Compound, Symmetry, Functional, Bulk-to-shear modulus ratio, Longitudinal sound velocity [km s⁻¹], Speed of sound (transverse waves) [km s⁻¹], Average sound velocity [km s⁻¹], Debye temperature [K], Minimum lattice contribution to the thermal conductivity [W/m·K]
C12H20CoN2O12, P-1, r2SCAN+U+rVV10, 3.16, 4.30, 2.03, 2.29, 332, 1.1